| Formula | System | Method | Remark | Result |
|---|---|---|---|---|
| the reaction HCHO* → HCO* + H* on Ru(0001) precovered with 2.9 CH2CHCH2 per nm² | 1.02 nm² cell | rev-vdW-DF2 | this method missed its lab check on clean surfaces' barriers; any barrier to entering the layer is left out | energy of the transition state relative to the gas-phase reactant -1.34 eV |
| the reaction MoOF4* → MoF4* + O* on Mo(110) precovered with 23.2 B per nm² | 1.12 nm² cell | r2SCAN+rVV10//rev-vdW-DF2 | the same calculation in rev-vdW-DF2 missed its lab check on clean surfaces' barriers; DFT didn't follow the whole path | energy of the transition state relative to the gas-phase reactant -0.32 eV; energy of the transition state less that on the clean surface, both relative to the gas 3.75 eV |